Calculated properties

With r²SCAN, we obtain for Y3InO (space group P63/mmc) a hydrostatic bulk modulus of 71.8 GPa.
Calculations on Ga2Th3 (space group #127) with r²SCAN yield a hydrostatic bulk modulus of 70.7 GPa.
With r²SCAN, we obtain for NiSr6Ba2 (space group #225) a hydrostatic bulk modulus of 11.8 GPa.
With r²SCAN, we obtain for SrZr4P6O24 (space group #148) a hydrostatic bulk modulus of 60.1 GPa.
With r²SCAN, we obtain for Zn2ZrY (space group #123) a hydrostatic bulk modulus of 81.7 GPa.
With r²SCAN, we obtain for ScMg3S4 (space group #65) a hydrostatic bulk modulus of 76.7 GPa.
Calculations on Rh3Y2Ge5 (space group #72) with r²SCAN yield a hydrostatic bulk modulus of 133 GPa.
Calculations on Zn2La2O5 (space group #62) with r²SCAN yield a hydrostatic bulk modulus of 122 GPa.
Calculations on Sr3Mn2RhO9 (space group P-3m1) with r2SCAN+U yield a hydrostatic bulk modulus of 166 GPa.
With r²SCAN, we obtain for GaMgAg2S4 (space group #82) a hydrostatic bulk modulus of 61.6 GPa.
With r2SCAN+U+rVV10, we obtain for C20H28CoNa2O26 (space group #2) a hydrostatic bulk modulus of 18.8 GPa.
With r2SCAN+rVV10, we obtain for GaZnBa2 (space group #160) a hydrostatic bulk modulus of 14.8 GPa.
Calculations on InKS2 (space group #15) with r2SCAN+rVV10 yield a hydrostatic bulk modulus of 28.2 GPa.
With r²SCAN, we obtain for SnGe2Si (space group #122) a hydrostatic bulk modulus of 68.3 GPa.
Calculations on Nb8KO14 (space group #55) with r²SCAN yield a hydrostatic bulk modulus of 183 GPa.
With r²SCAN, we obtain for Sn4GeS5 (space group #79) a hydrostatic bulk modulus of 35.0 GPa.